{"compound": "C18H12P4", "space_group": "P-1", "system": "at 2 GPa", "method": "HSE06+D3", "computed band gap [eV]": 0.93}